Simulation summary

According to r²SCAN ΔSCF on r²SCAN+rVV10 geometries, a C atom (in C4H8O; bonded to 3 H and C) of reacted butanal (turned into C5H11O (with CH3 from the slab, on Si)) on amorphous SiO₂ terminated with 2.1 OSiMe3 and 2.1 OH per nm² (coverage 0.69 per nm²) (remark: not checked against measurements; one small patch, and a learned potential made the glass; the surface is metastable, as it has a lower form; other products may be lower) has a core-level C 1s binding-energy shift (relative to C bonded to 3 H and C in gaseous butanal) of -1.29 eV, an initial-state part of the C 1s shift (relative to C bonded to 3 H and C in gaseous butanal) of -0.49 eV and a final-state (screening) part of the C 1s shift (relative to C bonded to 3 H and C in gaseous butanal) of -0.80 eV.

According to hybrid DFT (HSE06), interstitial F near the a-Al₂O₃/a-InGaZnO₄ interface (0.2 Å into the amorphous Al2O3 from interface 1, bonded to 2 Al at charge +1, bonded to 3 Al at charge -1) (remark: one site in one model) has a net spin polarization N↑ − N↓ in charge state -1 of 0.00 μB, a nearest-neighbor distance of the F atom, to Al, charge state -1 of 1.905 Å and a q_IAO(F), charge state -1 of -0.48 e.

According to B2GP-PLYP-D3(BJ)//ωB97X-D3(BJ), the DEA fragmentation e⁻ + Y(iPr)Cl₂ → iPr⁻ + YCl₂ in the gas phase (remark: not checked against measurements) has a thermochemical onset at 0 K of 2.89 eV.

According to LC-ωPBE-D3(BJ)/SMD//B3LYP-D4 with no outer waters, the aqueous-phase reaction [Zr(OH)₂(H₂O)₆]²⁺ + C₆H₅NO₂ → [Zr(C₆H₄NO₂)(OH)(H₂O)₅]²⁺ + 2 H₂O (ligand, in any protonation state: picolinate) (remark: not checked against measurements, and ωB97M-V/SMD's mean absolute error on binding constants is 9.3 log units) has a log K at 25 °C of 6.6.

According to LAK on r²SCAN+rVV10 geometries, 2H-WSe2 (P63/mmc) with O on 6.25% of the Se sites (2.0×10²¹ cm⁻³) (bulk layered crystal, periodic array of neutral dopants, at the undoped r2SCAN+rVV10 lattice, no spin-orbit coupling) (remark: not checked against measurements) has a number of itinerant carriers in the host bands per dopant of 0.00.

According to r²SCAN+rVV10, tetragonal (P42/nmc) HfO2 with Mg on 3.12% of the cation sites, compensating vacancies on 1.56% of the O sites and uncompensated vacancies on 1.56% of the O sites (stress-free, one quasi-random Hf31MgO62 cell) (remark: the tetragonal cell is distorted, and is tetragonal only on average) has a volume/cation of 32.86 Å3.

At the HSE06 on r²SCAN geometries level, an O atom (bonded to 3 In and 1 Zn; to 3 In without the defect; 3.03 Å from the defect) at an O vacancy with one H 3.7 Å away (charge -1; as H on metal; the missing O was bonded to 1 In, 1 Ga and 2 Zn; the metals nearest to the vacant site are Zn at 1.6 Å, In at 2.0 Å, In at 2.2 Å, Zn at 2.3 Å and Ga at 3.0 Å) in amorphous In-Ga-Zn oxide (In:Ga:Zn = 4:2:3) (remark: such values missed their lab check; a learned potential made the glass; it may ionize in a larger cell; metals trap two of the electrons, and in HSE06 such forms are almost never as stable as charge +1) shows a ¹⁷O QCC (C_Q) of 3.87 MHz.

According to transition-state theory on r²SCAN+rVV10, the reaction Ta-N + H2 → Ta-H + H-N of one molecule with one Ta-N bond in a-Ta₃N₅ (at one 2.18 Å bond picked as typical, with the attacked Ta bonded to 6 N, and the leaving N to 3 Ta at angles of 92° and 95° to the bond) (remark: not checked against measurements; a learned potential made the glass; may be several orders of magnitude too high; the search is unsure in glasses with a metal; the attacked bond doesn't fully break; no tunnelling or back reaction) has a reaction rate per bond at 25 °C in equilibrium with a gas reservoir at 1 bar (log10 of the value in s⁻¹) of -27.9.

At the PBEsol with a finer k-mesh on r²SCAN+rVV10 geometries level, a capacitor at V = 0 (film: wurtzite ZnO (0001), both electrodes: TaC (111) with Ta termination) (8 cation planes thick, rock-salt TaC strained to fit the film, single domain) (remark: the same calculation in HSE06 missed its lab check; an interface reacted; sensitive to the k-mesh; carriers spilled into the film in r2SCAN+rVV10, so barriers and fields reflect a pinned band edge, not the interface) shows an n-type Schottky barrier with polarisation pointing away from the interface of -1.16 eV, an electron Schottky barrier height with polarization pointing toward the interface of -0.22 eV, a Schottky barrier for holes ΦBp (P away from the contact) of 1.86 eV and a Schottky barrier for holes ΦBp (P toward the contact) of 0.92 eV.

At the DFT (r2SCAN) level, diffusion of aluminum-site yttrium via aluminum vacancies in θ-Al₂O₃ (path: the lowest for long-range travel along one line, charge -3) (remark: a rival form or path lies close; not checked against measurements) shows a ΔP_min, lowest principal value of the transition-state elastic dipole tensor less the orientational average of the ground-state one (P > 0 for expansion) of -15.2 eV, a second-largest eigenvalue of the migration dipole tensor P_sad − ⟨Pgs⟩, ground state averaged over its orientations, positive sign for dilation of 9.2 eV and a largest eigenvalue of ΔPij = Pij(saddle) − ⟨Pij(ground state)⟩ averaged over orientations (positive for lattice expansion) of 24.3 eV.

At the HSE06 on r²SCAN geometries level, a Zn atom (neighbours O at 1.86 and 2.00 Å; H at 1.64 Å; nearest metal Ga at 2.74 Å; 1.59 Å from the defect) at an O vacancy holding one H (charge 0; as H on metal; the missing O was bonded to 2 Ga and 1 Zn; nearest metals Zn at 1.6 Å, Ga at 1.9 Å, Ga at 2.7 Å, Zn at 2.8 Å and Zn at 3.6 Å) in amorphous InGaZnO4 of low density (5.24 g/cm³) (remark: a learned potential made the glass; this form is never the stable one in HSE06) shows an integrated s spin density within the atom's PAW sphere of 0.004 electrons, an on-site p spin magnetisation within the PAW radius of 0.039 electrons and a nd↑ − nd↓ in the atom's PAW sphere of 0.018 electrons.

According to DFT (r2SCAN), an extra Cl atom in amorphous Ti42Si8N50 (in one cell, at the most stable site, with nearby atoms Ti 2.45, Ti 2.50, Ti 2.56, Ti 2.60, N 2.78, Si 2.81 Å away, without zero-point energy) (remark: not checked against measurements; a most stable site has a host atom moved to another place, and a lower one may have been missed; a learned potential made the glass) has a ΔE_sol per atom from Cl₂(g) at the lowest-energy site of -2.10 eV.

According to DFT (r2SCAN), the recoil ejection of H from the surface of initially clean Si(100)-p(2×2) (asymmetric dimers) with 6.8 HCl/nm² added (kick along the outward normal to the H atom, which has 1 H-Si bond to the surface and lies 1.87 Å below the highest atom, 1.18 nm² cell at 0 K) (remark: Bader's method divides the host's own bonds unreliably) has a mean Bader charge ⟨q_Si⟩ of its bonding partners before the recoil of 0.64 e.

According to RPBE//r²SCAN+rVV10, the reaction Cu(tfac)* + Cl* → Cu vacancy + CuCl(tfac)(g) (tfac = trifluoroacetylacetonate) at a top Cu atom (originally bonded to 4 Cl) on (001) surface of CuCl₂ (1.67 nm² cell) (remark: not checked against measurements; a lower magnetic state may exist; its electronic state is in doubt) has an energy required for desorption of the etch product of -0.05 eV.

According to DFT (r2SCAN), an N-decorated regular Si-Si bond near the SiO₂/Si(001) interface (0.2 Å into the amorphous SiO2 from interface 2) (remark: one site in one model; the defect moves or rebonds away from this site; not checked against measurements) has an Eb vs. free N atom (EF = EV of Si, positive if bound) of 5.46 eV.

At the RPBE//rev-vdW-DF2 level, Ru(acac)2 adsorbed on Al-terminated RuAl(100) precovered with 7.4 Al per nm² (1.61 nm² cell, acac: acetylacetonate) (remark: the same calculation in rev-vdW-DF2 missed its lab check on clean surfaces; it binds differently on the clean surface) shows a change in adsorption energy relative to the clean surface (positive = weaker binding) of 0.98 eV.

At the G0W0@ωB97X-D3(BJ)//ωB97X-D3(BJ) level, gaseous PbBr3 (name: lead tribromide) (remark: not checked against measurements) shows a binding energy of occupied level 7 counted down from the HOMO, degenerate levels counted once of 12.6 eV, a binding energy of occupied level 8 counted down from the HOMO, degenerate levels counted once of 16.8 eV, a binding energy of occupied level 9 counted down from the HOMO, degenerate levels counted once of 17.3 eV, a binding energy of occupied level 10 counted down from the HOMO, degenerate levels counted once of 23.8 eV and a binding energy of occupied level 11 counted down from the HOMO, degenerate levels counted once of 24.3 eV.

According to ωB97M-V/SMD//B3LYP-D4 with no outer waters, the aqueous species Bi(C₂H₄NO₂)(OH)(H₂O)₃⁺ (pentagonal pyramidal, singlet, ligand bound by 1 amine N and 1 carboxyl O; ligand, in any protonation state: glycinate) has an IAO partial charge of Bi of 1.73 e, an intrinsic-atomic-orbital partial charge of the glycinate ligand of -0.49 e, a ⟨q_IAO⟩ of the H₂O ligands of 0.10 e, an IAO fragment charge of the hydroxido ligand of -0.54 e and a most positive H atomic charge (IAO) of 0.428 e.

According to DFT (r2SCAN), C substituting for Si at the coincidence interface of B20 CoSi(001) with bcc Ta(110) (one solute atom per 1.15 nm², matched at 6:15 surface cells, rotated by 1°, Ta strained by 2.7% and -3.2%) (remark: not checked against measurements; an idealized interface, with no sites tried inside the Ta; r2SCAN probably overstates its magnetism; a lower structure may exist; a lower, rearranged form isn't counted; may not be fully relaxed; the host has moments that may be an artifact; the interface was relaxed in a higher electronic state; the conductor would break within itself first) has an E_seg,FS referenced to a substitutional solute in bulk CoSi, solute on the Ta fracture surface, negative if attractive of -3.37 eV.

According to r²SCAN+rVV10 on rev-vdW-DF2 geometries, an ordered monolayer of the amine C6H7N (R-NH2 → RNH2*, R = phenyl) on pristine (111) facet of Al (4.15 molecules per nm², 2 per cell) (remark: this kind of calculation missed its lab check; such changes were mostly too negative; a thicker slab binds a little more weakly; not every molecule is bonded to the surface) has a work function change upon coating of -1.48 eV.

According to PBE0-D3(BJ)/SMD//B3LYP-D4, Si-H bond oxidation of an edge SiH-H on an H-terminated ten-silicon cage cluster representing Si(100), by aqueous H₂O₂ with HF (3 further explicit waters, etchant at 1 mol/L, its parts already together, one-step oxidation) (remark: this method missed its lab check) has a G_rel of the reactant complex (RC) at 25 °C, with the infinitely separated reactants set to zero of 27.6 kJ mol⁻¹, a transition-state free energy at 25 °C referenced to infinitely separated reactants (Si–O and H–O bonds formed, Si–H and O–O bonds broken, 4 H transferred) of 122.6 kJ mol⁻¹ and a free energy of the product complex with respect to the isolated reactants at 25 °C of -393.8 kJ mol⁻¹.

At the r²SCAN-D4//ωB97X-D3(BJ) level, the ligand-exchange pathway from NbBr₅ + BCl₃ to NbBr₄Cl + BBrCl₂ in the gas phase (remark: not checked against measurements) shows a ΔH of reaction at 298 K of 10.5 kJ mol⁻¹.

At the optB88-vdW on rev-vdW-DF2 geometries level, an ordered monolayer of the carboxylic acid C5H10O2 (R-COOH → RCOO* + ½ H2, R = butyl) on bare WC(0001), ending in W (remark: not checked against measurements; a small difference, which magnifies errors; at one density or more, a carboxylate has bent over, and binds through its carbon too) shows a differential reaction energy per molecule from 3.90 to 4.55 molecules/nm² (negative = favorable) of -2.3 eV and a differential reaction energy per molecule from 4.55 to 5.47 molecules/nm² (negative = favorable) of -3.4 eV.

At the rev-vdW-DF2 level, the dissociation of adsorbed SiH₃N(C(CH₃)(NCH(CH₃)₂))(CH(CH₃)₂) into adsorbed iPr-amd and adsorbed SiH₃ on the Ni/Si-terminated NiSi(010) surface (axes b < a < c) (iPr-amd: N,N'-diisopropylacetamidinate) (remark: not checked against measurements; a lower, chelated state may have been missed; a pose with a barely broken bond is lower) shows a ΔEr (each adsorbed species calculated separately) of -0.61 eV.

At the r²SCAN+rVV10 level, one Pb atom on free-standing monolayer GaS with one S vacancy in the upper face (at the transition state for passing through) shows a deformation energy of the sheet of 5.88 eV.

At the HSE06 ΔSCF on HSE06+D3(BJ) geometries level, a Hf atom (bonded to 6 O at 2.06 to 2.36 Å; 2.1 Å from the defect's centre; 5.4 Å into the amorphous HfO2 from the interface) at an O vacancy (charge 0; 6.2 Å into the amorphous HfO2 from the interface) in a stack of a-HfO₂ on monolayer WS₂ (remark: atoms' shifts narrowly missed their lab check; one small model of the interface; the frozen core made Hf's shifts 21% too large in test molecules) shows a core-level shift (CLS) of Hf 4f from its mean binding energy inside the pristine (defect-free) amorphous HfO₂ of -0.53 eV.

According to DD-RSH-CAM, Feᵢ in HfZrO₄ in P2₁, no. 4 (an ordered alloy) (remark: a lower state may be missing; this method missed its lab check on levels) has an E_ZPL (electron capture, initial charge +3) of 3.48 eV, a reorganization energy for electron capture by the q = +3 defect of 1.25 eV, an average phonon energy for electron capture in charge state +3 of 67 meV, a classical barrier for nonradiative electron capture in the +3 charge state of 1.00 eV, a PL band maximum ħω_max for radiative capture of a CBM electron in charge state +3 of 2.23 eV and a full width at half maximum of the emission band at 300 K for electron capture at charge +3 of 0.74 eV.

At the r²SCAN with semicore states level, an In atom (bonded to 5 O at 2.07 to 2.21 Å) in a-InGaZnO (In:Ga:Zn = 4:1:1) (defect-free, quenched sample 5) (remark: such values missed their lab check, which had only other elements; a learned potential made the glass) shows a nuclear quadrupole interaction constant C_Q(¹¹⁵In) of 265 MHz.

At the DFT (r2SCAN) level, an O atom (bonded to 4 In; 3.80 Å from the defect) at interstitial H (charge +1; as a hydroxyl; nearest metals In at 2.4 Å, In at 2.6 Å, In at 2.6 Å, In at 2.8 Å and In at 2.9 Å) in amorphous In-Ga mixed oxide with a molar In-to-Ga ratio of 3:1 (remark: not checked against measurements; a learned potential made the glass; without the cell's charged background, about 0.2 eV higher per unit of positive charge; with the core hole its sign may differ) shows an initial-state O 1s core-level shift (CLS) from the mean O binding energy in the defect-free film of 0.30 eV and an O 1s binding energy shift without final-state effects, relative to the same atom in the absence of the defect of 0.04 eV.

At the rev-vdW-DF2 level, an ordered monolayer of the phosphonic acid C11H25O3P (R-PO(OH)2 → RPO3H* + H*, R = undecyl, H* on a surface anion) on wurtzite ZnO, clean (10-10) surface (3.98 molecules per nm², 2 per cell) (remark: not checked against measurements; a proton has passed between the heads, so the equation gives their average form) shows a ΔE_rxn per molecule (vs uncoated surface + gas, negative if favourable) of -3.68 eV and a ΔE_rxn per unit area (vs uncoated surface + gas, negative if exothermic) of -14.7 eV/nm².

At the hybrid DFT (HSE06) level, vanadium in an interstitial position in zinc-blende SiGe (an ordered alloy, charge 0, spin 1/2, about C3v symmetry, nucleus: Si with 4 Ge at 2.39 to 2.40 Å, 4.6 Å from the atom with the most spin, mean of 6 alike) (remark: the ground state is unsure; the isotropic part lacks core polarization) shows a smallest-magnitude principal value of the ²⁹Si hyperfine tensor of 14.0 MHz, a median-magnitude eigenvalue of A(²⁹Si) of 14.6 MHz and a largest-magnitude principal component of A(²⁹Si) of 15.3 MHz.

According to TASK, a Ga vacancy near the interface of amorphous SiO2 on amorphous InGaZnO4 (2.6 Å into the amorphous InGaZnO4 from interface 1) (remark: one site in one model; shallow levels aren't counted; the defect moves or rebonds away from this site; includes a wider rearrangement of the stack) has a thermodynamically stable charge state with EF at the valence band maximum of amorphous InGaZnO₄ of 2 e and a stable charge q with the Fermi energy at the amorphous InGaZnO₄ conduction-band edge of -3 e.